First-principles data

Q: What does HSE06, of the electrons alone, at long wavelengths give for Mg7H10F4 in C2/m?
A: The birefringence Δn is 0.190 and the optical refractive index is 1.471.

Task: estimate the HSE06, of the electrons alone, at long wavelengths result for Ba2Mg(BO3)2 in R-3m.
Answer: birefringence Δn 0.112 and optical refractive index 1.779

Q: What does r²SCAN, of the electrons alone, at long wavelengths give for LiAlSiSe4 in I222?
A: The birefringence Δn is 0.266 and the optical refractive index is 2.157.

Q: What does r²SCAN, of the electrons alone, at long wavelengths give for CsTlSO4 in P-3m1?
A: The birefringence Δn is 0.001 and the optical refractive index is 1.741.